First-principles data

Formula  Space group  Case  Method  Result
PbZn7O8  P3m1  +4.5% biaxial strain in the (0001) plane  PBEsol  me* 0.53 m_0
CmS2  Fm-3m, #225  -  PBEsol  bulk modulus 77 GPa
Sr2LaTaO6  R-3  -  HLE17  hole conductivity effective mass (directional harmonic mean) 2.843 m_0
oxygen  Pnnm, #58  -  GW (G0W0 from r2SCAN)  computed energy band gap 7.67 eV